crystal & symmetry & system & functional & calculated energy gap [eV] \\
\hline
Ge6SnSe8 & R-3 & sheet, 2 layers & HISS & 1.24 \\
RuPdAs(110) surface & F-43m & 10.1 Å slab & r²SCAN+SOC & 0.00 \\
WSi$_{2}$C$_{3}$(100) surface & Imm2 & 7.6 Å slab & r2SCAN & 0.00 \\
Y$_{6}$GaAs$_{2}$ & P-62m & - & HSE06 & 0.00 \\